{"compound": "zinc-blende ZnSe", "space_group": "F-43m", "system": "interstitial H, charge -1, C2v symmetry", "method": "RPBE at r2SCAN's lattice", "remark": "the structure may be metastable in r2SCAN", "⟨d(H–Zn)⟩ (defect H, 2 neighbors, 64-site cell, 1 k-point) [angstrom]": 1.769}